Calculated properties

rVV10 predicts that NdHI2 (#194) (sheared by +2.25% between the [11-20] and [0001] axes) (remark: doubtful: the run may have ended in a false, metastable or unconverged electronic or spin state) has a calculated band gap of 0.45 eV.